According to MS1, Zr6MoSn [Pm-3, no. 200] has a DOS within ~0.2 eV of E_F of 1.627 states/eV per atom.
At the GGA-PBEsol level, LaCu2Ga3 [P6/mmm] (+1.6% biaxial strain in the (10-10) plane, other dimensions held) shows a DOS within ~0.2 eV of E_F of 0.313 states/eV per atom, a strain energy per atom of 6.111 meV per atom and a mean biaxial stress (tension positive) of 3.451 GPa.
According to LDA (VWN), Zr3HfCN3 [Amm2, no. 38] has a DOS within ~0.2 eV of E_F of 0.281 states/eV per atom.
According to LDA (VWN), Zr4GeSi [I422, no. 97] (biaxial ε_∥ = -3%, (100) plane) has a DOS within ~0.2 eV of E_F of 0.482 states/eV per atom.